Calculated properties

crystal	symmetry	case	method	remark	result
trigonal PbZn5S4Se2	P3m1	-	TPSS	doubtful: the gap is so narrow that the bands may be crossed or inverted	calculated lowest direct band-gap energy E_dir 1.166 eV
monoclinic Li2CdSiS2Se2	Cc	+1.5% biaxial strain in the (001) plane	hybrid DFT (HSE06)	-	calculated lowest direct band-gap energy E_dir 2.905 eV
monoclinic ordered In0.625Al0.125Ga0.25P0.125As0.875	Pm	-1.5% biaxial strain in the (100) plane	hybrid DFT (HSE06)	-	calculated lowest direct band-gap energy E_dir 0.870 eV; strain energy 4.864 meV atom⁻¹; mean in-plane stress σ_∥ (positive = tensile) -2.019 GPa
C2H6Cd	P21/c	+6.75% shear strain between [010] and [100]	sX-LDA	-	calculated lowest direct band-gap energy E_dir 4.332 eV